DFT results

When a crystalline RhRu electrode on Al2O3, with 4.5 interfacial O atoms per nm² is calculated with DFT-r2SCAN (remark: a learned potential made the glass; this method failed its lab check), the effective work function of the metal on the dielectric is 5.678 eV.